DFT results

r2SCAN+U+rVV10 gives Rb₃Mg₂MnCl₉ (rubidium magnesium manganese chloride) (P-3m1) a me* of 1.00 m₀.

r2SCAN meta-GGA predicts that Ge1 Nb3 O24 P6 (R3) has a me* of 3.30 m₀.

r2SCAN+rVV10 predicts that C3H3N5O4 (P21/c) has a me* of 8.70 m₀.

r2SCAN+rVV10 gives La1 Na1 S1 Se1 (R3m) a me* of 0.65 m₀.

r2SCAN meta-GGA gives Na4 S1 Se1 (P4/mmm) a me* of 0.30 m₀.

r2SCAN+rVV10 gives C₁₅H₁₈N₂O₄ (P-1) a me* of 5.90 m₀.

r2SCAN+rVV10 predicts that Ba6 Bi2 P1 Sb1 (P2₁/c) has a me* of 0.23 m₀.

r2SCAN meta-GGA predicts that LiMgP (lithium magnesium phosphide) (Pnma) has a me* of 0.33 m₀.

r2SCAN+U gives Ra₂UHfO₆ (radium uranium hafnium oxide) (Fm-3m) a me* of 3.90 m₀.

r2SCAN meta-GGA predicts that K₄La₃InO₈ (potassium lanthanum indium oxide) (R-3m) has a me* of 0.42 m₀.

r2SCAN+rVV10 predicts that Fr2TlTaO4 (Imm2) has a me* of 0.89 m₀.

r2SCAN+rVV10 predicts that CsGaCl4 (Pnma) has a me* of 0.65 m₀.

r2SCAN+rVV10 predicts that Cs₃GaP₂ (cesium gallium phosphide) (P2₁/c) has a me* of 0.40 m₀.

r2SCAN+rVV10 gives Rb₂PbCl₄ (rubidium lead chloride) (Pbam) a me* of 0.92 m₀.

r2SCAN meta-GGA gives O7 P2 Te1 (P-1) a me* of 1.30 m₀.

r2SCAN meta-GGA gives I2 O6 Pb1 (P2₁/c) a me* of 1.40 m₀.